GGA-PBEsol predicts that cubic ScGa₃N₄ [Pm3̄m, no. 221] has an excess enthalpy over a mechanical mixture of Fm3̄m ScN and Fm3̄m GaN of 79.60 meV/atom. LDA gives tetragonal ScGaN₂ [P4/mmm, no. 123] (remark: doubtful: it includes the strain energy of another functional's geometry) an excess enthalpy over a mechanical mixture of Fm3̄m ScN and Fm3̄m GaN of 96.50 meV/atom.